{"formula": "Ag4MnSb2S6", "sg": "P21/c", "xc": "HSE06", "calculated band-gap energy [eV]": 2.10}
{"formula": "SrSnO3", "sg": "C2/m", "xc": "r2SCAN", "calculated band-gap energy [eV]": 2.95, "experiment": "SrSnO3 (Pnma): optical gap 3.88 eV (298 K, direct allowed, undoped sample, UV-visible absorption)"}
{"formula": "Ca₂NiCu", "sg": "Amm2, No. 38", "xc": "r2SCAN", "calculated band-gap energy [eV]": 0.00}
{"formula": "Li₂CeSe₂S", "sg": "Cmmm, No. 65", "xc": "HSE06", "calculated band-gap energy [eV]": 1.53}
{"formula": "C10H17NO6", "sg": "P21", "xc": "HSE06", "calculated band-gap energy [eV]": 6.29}
{"formula": "diamminenickel(II) chloride (Ni(NH₃)₂Cl₂)", "sg": "C2/m, No. 12", "xc": "HSE06", "calculated band-gap energy [eV]": 4.38}
{"formula": "Na₃Ce₂NpTe₆", "sg": "C2/m, No. 12", "xc": "HSE06", "calculated band-gap energy [eV]": 1.60}
{"formula": "LaTaSn", "sg": "P4/nmm, No. 129", "xc": "r2SCAN", "calculated band-gap energy [eV]": 0.00}
{"formula": "CaCuAs₂", "sg": "Pnma, No. 62", "xc": "r2SCAN", "calculated band-gap energy [eV]": 0.00}
{"formula": "Li₃Ca₂IrO₆", "sg": "C2/m, No. 12", "xc": "HSE06", "calculated band-gap energy [eV]": 1.75}
{"formula": "KLi₂SiF₈", "sg": "P1̄, No. 2", "xc": "HSE06", "calculated band-gap energy [eV]": 4.30}
{"formula": "BaMg₄Sn₃", "sg": "P4/mmm, No. 123", "xc": "r2SCAN", "calculated band-gap energy [eV]": 0.00}